DFT results

W_Sc (8-fold site) in Sc5Ge3 (P63/mcm) (1 of 20 replaced) was studied in DFT (r2SCAN), where its a equals 7.930 Å, its unit cell dimension c equals 5.811 Å, its ⟨dNN⟩ (dopant site, 8-fold coordination) equals 2.776 Å and its volumetric strain based on volume per atom equals -1.972 %.
Within hybrid DFT (HSE06), the (11-20) surface of FrLuS2 (R-3m) (9.9 Å film) is found to have a mean nearest-neighbour (NN) spacing of 2.849 Å, a film thickness (nucleus to nucleus) of 9.389 Å and a minimum atomic pair distance r_min of 2.540 Å.
Within DFT (PBEsol), Fe5CoPtNi5 (Cm) is found to have a ΔEf of 0.0 eV/atom.
Within DFT (LDA), CdPb3S4 (Pm-3m) is found to have an atomic volume of 24 Å^3/atom.
Within hybrid DFT (HSE06), a neutral S vacancy in La5Pb3S (P63/mcm) (36-atom cell, from the pure elements) (remark: doubtful: it includes the strain energy of another functional's geometry) is found to have a formation energy E_f of 4.7 eV.
Within r2SCAN+rVV10, In2AlPAs2 (Pm) is found to have a strong optical absorption onset E_onset at 10 μm⁻¹ of 2.304 eV, an optical reflectivity at a wavelength of 589 nm of 33.07 %, a 589 nm refractive index of 3.672, an extinction coefficient k at 589 nm of 0.343, a 193 nm refractive index of 1.403 and an extinction coefficient k at 193 nm of 2.610.
S_O (next to 2 Cu) in dicalcium cuprate (Immm) (1 of 15 replaced) was studied in DFT (r2SCAN), where its a equals 3.353 Å, its b equals 3.910 Å, its unit cell dimension c equals 12.12 Å, its ⟨dNN⟩ (dopant site, 2-fold coordination) equals 2.161 Å and its volumetric strain based on volume per atom equals 6.484 %.
Nb4MnFe3 (Im-3m) was studied in DFT (r2SCAN), where its D(E) averaged from about 0.4 eV below to about 0.4 eV above EF equals 0.773 states/eV per atom, its degree of spin polarisation around EF equals 30.54 %, its max. atomic spin moment ms equals 1.838 μ_B and its enthalpy of mixing ΔH_mix from the Pm-3m end members NbMn and NbFe equals 10.03 meV/atom.